DFT results

When interstitial H in amorphous In2O3 (in cells of 150 atoms) (150-atom sample no. 1) is calculated with DD-PBE0 + transition-state theory with r2SCAN prefactors (remark: a learned potential made the glass; the activation energy is too high, to judge by measurements on In-Ga-Zn oxides), the diffusion activation energy of the defect (charge state +1, 100–400 °C) is 1.21 eV and the log D_0 (base 10, D_0 in cm²/s) from the Arrhenius relation D = D_0 exp(-E_a/kT), q = +1, 100 to 400 °C is -1.3.
We ran DD-PBE0 + transition-state theory with r2SCAN prefactors on interstitial H in amorphous In-Sn-Zn oxide (In:Sn:Zn = 4:1:1) (150-atom sample no. 5) (remark: a learned potential made the glass; the activation energy is too high, to judge by measurements on In-Ga-Zn oxides) and found that its diffusion activation energy of the defect (charge state +1, 100–400 °C) is 1.23 eV and its log D_0 (base 10, D_0 in cm²/s) from the Arrhenius relation D = D_0 exp(-E_a/kT), q = +1, 100 to 400 °C is -1.3.
We ran HISS + transition-state theory with r2SCAN prefactors on H interstitial in 5:1:3 (In:Ga:Zn) amorphous In-Ga-Zn oxide (168-atom sample no. 2) (remark: a learned potential made the glass; the activation energy is too high, to judge by measurements) and found that its diffusion activation energy of the defect (charge state +1, 100–400 °C) is 1.54 eV and its log D_0 (base 10, D_0 in cm²/s) from the Arrhenius relation D = D_0 exp(-E_a/kT), q = +1, 100 to 400 °C is -0.9.
When H interstitial in 3:1:2 (In:W:Zn) amorphous In-W-Zn oxide (155-atom sample no. 2) is calculated with r2SCAN + transition-state theory (remark: a learned potential made the glass; the activation energy is too high, to judge by measurements on In-Ga-Zn oxides), the diffusion activation energy of the defect (charge state +1, 100–400 °C) is 0.99 eV and the log D_0 (base 10, D_0 in cm²/s) from the Arrhenius relation D = D_0 exp(-E_a/kT), q = +1, 100 to 400 °C is -2.6.
When H interstitial defect in amorphous InGaZnO4, cooling rate = 3 K/ps (168-atom sample no. 6) is calculated with r2SCAN + transition-state theory (remark: a learned potential made the glass; the activation energy is too high, to judge by measurements), the diffusion activation energy of the defect (charge state +1, 100–400 °C) is 1.28 eV and the log D_0 (base 10, D_0 in cm²/s) from the Arrhenius relation D = D_0 exp(-E_a/kT), q = +1, 100 to 400 °C is -1.3.
When interstitial H in amorphous Sn-Zn oxide (Sn:Zn = 1:1) (155-atom sample no. 5) is calculated with HSE06 + transition-state theory with r2SCAN prefactors (remark: a learned potential made the glass; the activation energy is too high, to judge by measurements on In-Ga-Zn oxides), the diffusion activation energy of the defect (charge state +1, 100–400 °C) is 1.18 eV and the log D_0 (base 10, D_0 in cm²/s) from the Arrhenius relation D = D_0 exp(-E_a/kT), q = +1, 100 to 400 °C is -1.7.
When a-In-Si-O (In:Si = 14:1) containing an H_i defect (152-atom sample no. 4) is calculated with HISS + transition-state theory with r2SCAN prefactors (remark: a learned potential made the glass; the activation energy is too high, to judge by measurements on In-Ga-Zn oxides), the diffusion activation energy of the defect (charge state +1, 100–400 °C) is 1.11 eV and the log D_0 (base 10, D_0 in cm²/s) from the Arrhenius relation D = D_0 exp(-E_a/kT), q = +1, 100 to 400 °C is -1.2.
We ran HISS + transition-state theory with r2SCAN prefactors on interstitial H in amorphous In-Si-Zn oxide (In:Si:Zn = 3:1:2) (145-atom sample no. 1) (remark: a learned potential made the glass; the activation energy is too high, to judge by measurements on In-Ga-Zn oxides) and found that its diffusion activation energy of the defect (charge state +1, 100–400 °C) is 1.36 eV and its log D_0 (base 10, D_0 in cm²/s) from the Arrhenius relation D = D_0 exp(-E_a/kT), q = +1, 100 to 400 °C is -0.9.
We ran HISS + transition-state theory with r2SCAN prefactors on H interstitial in 4:1:1 (In:Ga:Sn) amorphous In-Ga-Sn oxide (155-atom sample no. 5) (remark: a learned potential made the glass; the activation energy is too high, to judge by measurements on In-Ga-Zn oxides) and found that its diffusion activation energy of the defect (charge state +1, 100–400 °C) is 1.41 eV and its log D_0 (base 10, D_0 in cm²/s) from the Arrhenius relation D = D_0 exp(-E_a/kT), q = +1, 100 to 400 °C is -1.4.
When an O vacancy in amorphous Ga-Zn oxide (Ga:Zn = 1:5) (150-atom sample no. 6) is calculated with DD-PBE0 + transition-state theory with r2SCAN prefactors (remark: a learned potential made the glass; not checked against measurements; corrected for the glass's own relaxation), the diffusion activation energy of the defect (charge state +2, 100–400 °C) is 1.69 eV and the log D_0 (base 10, D_0 in cm²/s) from the Arrhenius relation D = D_0 exp(-E_a/kT), q = +2, 100 to 400 °C is 0.9.
We ran r2SCAN + transition-state theory on interstitial H in amorphous In-Ga-Mg oxide (In:Ga:Mg = 1:1:1) (154-atom sample no. 2) (remark: a learned potential made the glass; the activation energy is too high, to judge by measurements on In-Ga-Zn oxides) and found that its diffusion activation energy of the defect (charge state +1, 100–400 °C) is 0.91 eV and its log D_0 (base 10, D_0 in cm²/s) from the Arrhenius relation D = D_0 exp(-E_a/kT), q = +1, 100 to 400 °C is -3.3.